DFT results

Formula & Case & Method & Remark & Result \\
\hline
isolated system of one neutral potassium atom and one neutral chromium atom & lowest-lying state found, measured from the free-atom dissociation limit & scalar-relativistic PBE0 & not checked against measurements & energy relative to the separated atoms at R = 0.5 Å 908.6 eV; energy relative to the separated atoms at R = 0.6 Å 532.3 eV; energy relative to the separated atoms at R = 0.7 Å 305.5 eV; energy relative to the separated atoms at R = 0.8 Å 179.4 eV; energy relative to the separated atoms at R = 0.9 Å 114.0 eV; energy relative to the separated atoms at R = 1 Å 76.11 eV \\
isolated system of one neutral argon atom and one neutral cadmium atom & lowest-lying state found, measured from the free-atom dissociation limit & scalar-relativistic Hartree-Fock & not checked against measurements & energy relative to the separated atoms at R = 0.7 Å 548.9 eV; energy relative to the separated atoms at R = 0.8 Å 329.3 eV; energy relative to the separated atoms at R = 0.9 Å 206.0 eV; energy relative to the separated atoms at R = 1 Å 134.9 eV; energy relative to the separated atoms at R = 1.1 Å 91.47 eV; energy relative to the separated atoms at R = 1.2 Å 63.35 eV \\